Calculated properties

scheelite-type calcium molybdate (I4<sub>1</sub>/a), (110) in-plane biaxial strain of +2% / PBEsol / E<sub>strained</sub> − E<sub>unstrained</sub>: 4.096 meV/atom / mean in-plane normal stress in the tension-positive convention: 2.525 GPa
Ca<sub>2</sub>Au<sub>2</sub>PBi (P3m1), at a pressure of 4 GPa / LDA / average DOS within approximately ±0.2 eV of the Fermi level: 0.102 states/eV per atom
InSbS<sub>3</sub> (C2/m), (100) in-plane biaxial strain of -0.5% / PET-MAD-S 1.6+D3(BJ) (machine-learned potential) / lowest zone-center optical phonon frequency (negative if imaginary): 14.42 cm^-1
WRuAg<sub>2</sub> (Amm2) / r2SCAN / heat of formation: 0.62 eV atom⁻¹
TiZrV2Si2 (I4mm) / MACE-MPA-0 (machine-learned potential) (remark: without LO-TO splitting) / maximum zone-center phonon frequency (no LO-TO splitting): 361 cm^-1
HfRuTiSi<sub>2</sub> (I-4m2), lattice fixed to that of HfRuNiSi<sub>2</sub> / LDA / average DOS within approximately ±0.2 eV of the Fermi level: 0.510 states/eV per atom
Ga<sub>4</sub>N<sub>3</sub>P (I-42m) / SCAN (remark: doubtful: it includes the strain energy of another functional's geometry) / heat of formation: -0.41 eV atom⁻¹
SrCdSSe (R3m) / PBEsol (remark: doubtful) / directional harmonic mean hole mass ⟨1/m<sub>h</sub>*⟩⁻¹: 0.476 mₑ